Calculated properties

[TASK] interstitial O near the interface of amorphous HfO2 on amorphous InGa3Zn2O8, 0.7 Å into the amorphous HfO2 from interface 1, bonded to 1 O at charge +2, bonded to 2 Hf + 2 Zn at charge -2 (remark: one site in one model; shallow levels aren't counted; includes a wider rearrangement of the stack; its depth differs with its charge): stable charge with the Fermi level at the VBM of amorphous InGa3Zn2O8 = 2 e, stable charge with the Fermi level at the CBM of amorphous InGa3Zn2O8 = -2 e
[TASK] extra O atom at an interstitial site near the amorphous Al2O3/amorphous InGa3Zn2O8 interface, at a depth of 2.4 Å in amorphous Al2O3 from interface 1, bonded to 3 Al + 1 O for q = 0 and to 4 Al for q = -2 (remark: one site in one model; shallow levels aren't counted): stable charge with the Fermi level at the VBM of amorphous InGa3Zn2O8 = 0.00 e, stable charge with the Fermi level at the CBM of amorphous InGa3Zn2O8 = -2 e